First-principles data

## e + RuO2(OH) → OH + RuO2+ + 2e (dissociative ionization, gas phase)
ωB97M-V//ωB97X-D3(BJ) results
remark: not checked against measurements
thermochemical threshold energy at 0 K: 13.09 eV

## gas-phase dissociative ionization e⁻ + Zn(MeCp)2 → Zn(MeCp)⁺ + MeCp + 2 e⁻
ωB97M-V//ωB97X-D3(BJ) results
remark: not checked against measurements
thermochemical threshold energy at 0 K: 9.84 eV

## reaction CHClI2(g) + e⁻ → CHI2⁻(g) + Cl(g)
ωB97M-V//ωB97X-D3(BJ) results
remark: not checked against measurements
thermochemical threshold energy at 0 K: 1.25 eV

## the gas-phase dissociative electron attachment e⁻ + AlH(PH3) → AlH⁻ + PH3
PBE0-D3(BJ)//ωB97X-D3(BJ) results
remark: not checked against measurements
thermochemical threshold energy at 0 K: 0.04 eV

## the gas-phase dissociative ionization e⁻ + AcOH → CH3CO⁺ + OH + 2 e⁻, parent molecule: acetic acid
r2SCAN-D4//ωB97X-D3(BJ) results
thermochemical threshold energy at 0 K: 11.59 eV

## the gas-phase ion-pair formation e⁻ + Os(OH)3 → Os(OH)2⁺ + OH⁻ + e⁻
B2GP-PLYP-D3(BJ)//ωB97X-D3(BJ) results
remark: not checked against measurements; includes a large, rough spin-orbit shift; a ground state's spin is unsure
thermochemical threshold energy at 0 K: 9.72 eV

## gas-phase dissociative electron attachment e⁻ + 4-CF3C6H4NH2 → C7H5F3N⁻ (SMILES [NH]c1ccc(C(F)(F)F)cc1) + H, parent molecule: 4-(trifluoromethyl)aniline
ωB97M-V//ωB97X-D3(BJ) results
remark: not checked against measurements
thermochemical threshold energy at 0 K: 1.77 eV

## gas-phase electron-impact dissociative ionization AsOI2 + e⁻ → I⁺ + AsOI + 2e⁻
CCSD(T)//ωB97X-D3(BJ) results
remark: not checked against measurements
thermochemical threshold energy at 0 K: 10.55 eV

## the gas-phase dissociative electron attachment e⁻ + GeH3(iBu) → GeH3 + iBu⁻
ωB97M-V//ωB97X-D3(BJ) results
remark: not checked against measurements
thermochemical threshold energy at 0 K: 3.12 eV

## dissociative electron attachment to gas-phase Ta(SiCl3)Cl4 yielding Cl⁻ and Ta(SiCl3)Cl3
PBE0-D3(BJ)//ωB97X-D3(BJ) results
remark: not checked against measurements
thermochemical threshold energy at 0 K: 0.24 eV

## NCO⁻ + YCl2 fragmentation channel in DEA to gaseous YCl2(NCO)
CCSD(T)//ωB97X-D3(BJ) results
remark: not checked against measurements
thermochemical threshold energy at 0 K: 1.78 eV

## the gas-phase dissociative ionization e⁻ + Ti(CF3)(OMe)3 → Ti(OMe)3 + CF3⁺ + 2 e⁻
PBE0-D3(BJ)//ωB97X-D3(BJ) results
remark: not checked against measurements
thermochemical threshold energy at 0 K: 11.55 eV

## gas-phase dissociative ionization e⁻ + cyclopentanone → C5H7O (SMILES O=C1[CH]CCC1) + H⁺ + 2 e⁻
ωB97M-V//ωB97X-D3(BJ) results
thermochemical threshold energy at 0 K: 17.31 eV

## gas-phase dissociative electron attachment e⁻ + GeMe2Br2 → GeMeBr2 + CH3⁻
B2GP-PLYP-D3(BJ)//ωB97X-D3(BJ) results
remark: not checked against measurements
thermochemical threshold energy at 0 K: 3.31 eV

## the gas-phase dissociative electron attachment e⁻ + Ga(SiH3)3 → Ga(SiH3)2 + SiH3⁻
B2GP-PLYP-D3(BJ)//ωB97X-D3(BJ) results
remark: not checked against measurements
thermochemical threshold energy at 0 K: 1.57 eV

## gas-phase ion-pair formation e⁻ + AsH2(SMe) → AsH(SMe)⁺ + H⁻ + e⁻
PBE0-D3(BJ)//ωB97X-D3(BJ) results
remark: not checked against measurements
thermochemical threshold energy at 0 K: 9.78 eV

## gas-phase dissociative electron attachment e⁻ + Sn(NMe2) → Sn + NMe2⁻
r2SCAN-D4//ωB97X-D3(BJ) results
remark: not checked against measurements; an atom's spin-orbit lowering may be too small
thermochemical threshold energy at 0 K: 2.04 eV

## gas-phase dissociative ionization e⁻ + cyclopentanone → C5H7O⁺ (SMILES O=C1[CH]CCC1) (rearranged) + H + 2 e⁻
CCSD(T)//ωB97X-D3(BJ) results
thermochemical threshold energy at 0 K: 11.31 eV

## the gas-phase dissociative ionization e⁻ + IrOF → IrO⁺ + F + 2 e⁻
CCSD(T)//ωB97X-D3(BJ) results
remark: not checked against measurements; some of this molecule's thresholds have a large triples correction
thermochemical threshold energy at 0 K: 14.78 eV

## gas-phase dissociative electron attachment e⁻ + Si(SiMe3)Cl2 → Si(SiMe3)Cl⁻ + Cl
B2GP-PLYP-D3(BJ)//ωB97X-D3(BJ) results
remark: not checked against measurements
thermochemical threshold energy at 0 K: 2.31 eV

## electron-impact cracking of SbCl2 gas to SbCl⁺ + Cl + 2e⁻
r2SCAN-D4//ωB97X-D3(BJ) results
remark: not checked against measurements
thermochemical threshold energy at 0 K: 11.74 eV

## the gas-phase dissociative electron attachment e⁻ + GeCl2(NH2) → GeCl2 + NH2⁻
B2GP-PLYP-D3(BJ)//ωB97X-D3(BJ) results
remark: not checked against measurements
thermochemical threshold energy at 0 K: 0.98 eV

## gas-phase dissociative ionization e⁻ + SnH3(NEt2) → SnH2(NEt2)⁺ + H + 2 e⁻
ωB97M-V//ωB97X-D3(BJ) results
remark: not checked against measurements
thermochemical threshold energy at 0 K: 9.51 eV

## gas-phase dissociative ionization e⁻ + SeHMe → SeMe⁺ + H + 2 e⁻
B2GP-PLYP-D3(BJ)//ωB97X-D3(BJ) results
remark: not checked against measurements
thermochemical threshold energy at 0 K: 11.88 eV

## gas-phase dissociative ionization e⁻ + GeCl3(NHtBu) → GeCl3⁺ + NHtBu + 2 e⁻
r2SCAN-D4//ωB97X-D3(BJ) results
remark: not checked against measurements
thermochemical threshold energy at 0 K: 11.67 eV

## reaction SiFClBr(g) + e⁻ → SiFBr⁻(g) + Cl(g)
PBE0-D3(BJ)//ωB97X-D3(BJ) results
remark: not checked against measurements
thermochemical threshold energy at 0 K: 1.87 eV

## the gas-phase dissociative ionization e⁻ + InH3(PMe3) → InH2(PMe3)⁺ + H + 2 e⁻
B2GP-PLYP-D3(BJ)//ωB97X-D3(BJ) results
remark: not checked against measurements
thermochemical threshold energy at 0 K: 8.23 eV

## gas-phase electron-impact dissociative ionization MoOCl(NH2) + e⁻ → Cl⁺ + MoO(NH2) + 2e⁻
PBE0-D3(BJ)//ωB97X-D3(BJ) results
remark: not checked against measurements; a ground state's spin is unsure
thermochemical threshold energy at 0 K: 17.37 eV

## gas-phase dissociative attachment (e + SiCl2(OH2) → Cl + SiCl(OH2)⁻, anion made up of weakly associated fragments)
PBE0-D3(BJ)//ωB97X-D3(BJ) results
remark: not checked against measurements
thermochemical threshold energy at 0 K: 3.17 eV

## gas-phase dissociative electron attachment e⁻ + AsPhCl2 → AsPhCl + Cl⁻
r2SCAN-D4//ωB97X-D3(BJ) results
remark: not checked against measurements
thermochemical threshold energy at 0 K: -0.42 eV

## electron-impact cracking of BH(AsH3) gas to B(AsH3)⁺ + H + 2e⁻
PBE0-D3(BJ)//ωB97X-D3(BJ) results
remark: not checked against measurements; a ground state's spin is unsure; a species has a lower, rearranged form; the neutral has a lower form
thermochemical threshold energy at 0 K: 10.64 eV

## SiCl3⁻ + SiCl fragmentation channel in DEA to gaseous Si(SiCl3)Cl
ωB97M-V//ωB97X-D3(BJ) results
remark: not checked against measurements
thermochemical threshold energy at 0 K: -0.42 eV